DFT results

| Crystal | Symmetry | Case | Functional | Remark | Isotropic component of the ⁹¹Zr hyperfine tensor [MHz] |
|---|---|---|---|---|---|
| monoclinic ZrO₂ | P2₁/c | C–Ca complex (C_{O}–Ca_{Zr}), charge -1, spin 1/2, on the O site with 3 Zr at a mean 2.09 Å, about C1 symmetry, nucleus: Zr with 6 O at 2.05 to 2.31 Å and 1 C at 2.25 Å, 2.25 Å from the atom with the most spin | r2SCAN on HSE06 geometries | the isotropic part is numerically unsure by about 3 MHz; the isotropic part lacks core polarization; in a test radical the isotropic part was over 25% off the all-electron value | 13.6 |